DFT results

Crystal; Symmetry; System; Functional; Remark; Result; lab value
MnSe8Ta3; Imm2; -; HSEsol; not the ground state; maximum local spin moment 3.697 μ_B; -
Ca3Ga9Zn2; C2/m; -; SCAN+rVV10; -; density of electronic states g(E) within roughly 0.4 eV on either side of the Fermi level 0.319 states/eV per atom; -
Nb4Ru; C2/m; (110) slab, 12.7 Å film; HSE03+SOC; -; density of electronic states g(E) within roughly 0.2 eV on either side of the Fermi level 0.831 states/eV per atom; -
Ba2RuN2; I4/mmm; neutral H interstitial, 25-atom cell; optPBE-vdW; -; computed occupied-unoccupied gap 0.000 eV; -
Ag3Bi4InSr2; C222; Pd-on-Ag substitution (4-fold site), 1 in 9; r2SCAN meta-GGA; -; density of electronic states g(E) within roughly 0.4 eV on either side of the Fermi level 0.280 states/eV per atom; -
Mo3Nb2W2; C2/m; (100) slab, 5.0 Å film; HSE06 hybrid DFT; -; computed band gap 0.00 eV; -
AgAuPd6; P4/mmm; Ni-on-Pd substitution (next to 4 Ag and 8 Pd), 1 in 24; r2SCAN meta-GGA; doubtful; M_tot per cell 4.823 μ_B; -
ordered Al0.25Ga0.75SF; P3m1; -; r2SCAN+D3(BJ); -; formation enthalpy -1.81 eV per atom; -
Ga3Mn2Ti; Cmmm; (100) slab, 5.7 Å film; r2SCAN meta-GGA; doubtful; workfunction 4.24 eV; -
O7SeTe2; Pmn21; -; HSE06+D3(BJ); -; computed band gap 4.54 eV; -
ordered In0.75Ga0.25P0.75Sb0.25; Amm2; neutral antisite P on the Ga sublattice, 32-atom cell; DD-PBE0; doubtful; "M_tot per cell 0.500 μ_B; maximum local spin moment 0.095 μ_B"; -
Cu4PdZn5; P4/mmm; (110) slab, 8.3 Å film; r2SCAN meta-GGA; doubtful: the cells may differ in a second way, such as a distortion that only some of them made, so their differences needn't come from the stated change; workfunction 4.72 eV; -
Ti3Co2Si3; Cmcm; -; HSE12s; -; computed band gap 0.00 eV; -
chalcopyrite As2CdGe; -; -; PBE0; doubtful: the cell isn't fully relaxed; "computed maximum bandgap in the neighbourhood of the Fermi energy 1.323 eV; computed occupied-unoccupied gap 1.323 eV"; band gap = 0.53 eV
CuGePS; R3m; (11-20) slab, 7.5 Å film; SOGGA; -; computed band gap 0.41 eV; -
LaO3; Cmcm; (001) slab, 6.2 Å film; DFT (PBEsol); -; surface energy per unit area 0.78 J m⁻²; -
Mo2NbSe6Te2V; Imm2; -; rev-vdW-DF2; -; average volume per atom 22.0 Å^3/atom; -
Br6Cs2MnSr; P-3m1; (10-10) slab, 20.0 Å film; HSE06 hybrid DFT; -; electron affinity χ 1.58 eV; -
AsPd2SiSr; I4mm; neutral As-site vacancy, 25-atom cell; r2SCAN meta-GGA; -; density of electronic states g(E) within roughly 0.4 eV on either side of the Fermi level 0.455 states/eV per atom; -
CuP2Zr; P4/nmm; -; r2SCAN meta-GGA; -; density of electronic states g(E) within roughly 0.2 eV on either side of the Fermi level 0.312 states/eV per atom; -
ordered W0.75Mo0.25SeTe; Pm; -; optB88-vdW; -; bulk modulus 39 GPa; -
Bi2La2O4SeTe; Pm; -; r2SCAN meta-GGA; -; me* 1.24 m₀; -
Cl2H12O6Sr; P321; Te-on-Cl substitution, 1 in 4; vdW-DF-cx; -; "M_tot per cell 1 μ_B; maximum local spin moment 0.439 μ_B"; -
TiS; P-6m2; Cl substituting for S, 1 in 27; HSE06 hybrid DFT; -; density of electronic states g(E) within roughly 0.4 eV on either side of the Fermi level 0.162 states/eV per atom; -
Ag2InZr; Fm-3m; -; DFT (PBEsol); -; "density of electronic states g(E) within roughly 0.2 eV on either side of the Fermi level 0.372 states/eV per atom; ⟨vF⟩ 6.436 10⁵ m/s; G_Hill 30.80 GPa; Young's modulus (Voigt–Reuss–Hill average) 85.12 GPa; elastic constant C11 130.5 GPa; elastic constant C12 114.8 GPa"; -
InNi2PdSb; P3m1; -; PET-OMat-S (machine-learned potential); -; "elastic constant C44 44.43 GPa; Poisson's ratio νH in the Hill approximation 0.343; polycrystalline P-wave velocity 4.392 km/s; transverse acoustic velocity vT in polycrystalline form 2.149 km/s; elastic Debye temperature θD 280.2 K"; -
NaBeP; P4/nmm; (101) surface, 13.0 Å film; rMGGAC; -; electron affinity χ 3.40 eV; -
GeNbPt; P-6m2; neutral antisite Ge on the Nb sublattice, 36-atom cell; HSE06 hybrid DFT; -; density of electronic states g(E) within roughly 0.4 eV on either side of the Fermi level 0.456 states/eV per atom; -
Al5Ti4; I4/mmm; -; HSE06 hybrid DFT; doubtful: it includes the strain energy of another functional's geometry; formation enthalpy -0.39 eV per atom; -
Ca2MnO4; Pbam; (010) surface, 4.6 Å film; HSE06 hybrid DFT; -; maximum local spin moment 2.835 μ_B; -
CaB2GeO6; R-3; Bi substituting for Ge, 1 in 4; r2SCAN+rVV10; -; "computed maximum bandgap in the neighbourhood of the Fermi energy 3.409 eV; computed occupied-unoccupied gap 0.420 eV"; -
Na4O5Tc; I4; neutral O-site vacancy (5-fold site), 30-atom cell, from the pure elements; MACE-MPA-0 (machine-learned potential); -; defect formation energy 3.70 eV; -